According to DFT-r2SCAN, H_i near the interfaces of Hf<sub>0.5</sub>Zr<sub>0.5</sub>O<sub>2</sub> with a SiO<sub>2</sub> interlayer on Si(001) (1.7 Å into the amorphous SiO2 from interface 2, the first interface of SiO2 with Hf0.5Zr0.5O2, bonded to 1 O at charge +1, bonded to 2 Hf at charge -1) (remark: one site in one model; shallow levels aren't counted; its depth differs with its charge) has a stable charge state at the Si VBM of 1 e and a q(E<sub>F</sub> = E<sub>C</sub>), Si of -1 e.

At the HISS level, a Si vacancy near the interface of SiO2 on Si(111) (1.9 Å into the Si from interface 1, at a site bonded to 4 Si) (remark: one site in one model; shallow levels aren't counted; a nearby site is lower; a lower state of another sort isn't counted; the carrier is trapped on other atoms nearby) shows a stable charge state at the Si VBM of 1 e and a q(E<sub>F</sub> = E<sub>C</sub>), Si of -2 e.

At the DFT-HSE06 level, a vacancy on the Si site near the interface of the HfO<sub>2</sub>/SiO<sub>2</sub> layers on Si(110) (2.7 Å into the Si from interface 4, the lower (110) face of Si against SiO2, at a site bonded to 4 Si) (remark: one site in one model; shallow levels aren't counted; a nearby site is lower; a lower state of another sort isn't counted) shows a stable charge state at the Si VBM of 1 e and a q(E<sub>F</sub> = E<sub>C</sub>), Si of -2 e.

According to DFT-r2SCAN, substitutional N_Si near the interface of HfO<sub>2</sub> with an Si(001) substrate (2.1 Å into the Si from interface 1, the upper (001) face of Si against HfO2) (remark: one site in one model; shallow levels aren't counted; includes a wider rearrangement of the stack; its depth differs with its charge) has a stable charge state at the Si VBM of 1 e and a q(E<sub>F</sub> = E<sub>C</sub>), Si of -1 e.

According to DFT-r2SCAN, N-vacancy defect near the interface between Si<sub>3</sub>N<sub>4</sub> and Si(001) (3.7 Å into the amorphous Si3N4 from interface 1) (remark: one site in one model; shallow levels aren't counted) has a stable charge state at the Si VBM of 1 e and a q(E<sub>F</sub> = E<sub>C</sub>), Si of -1 e.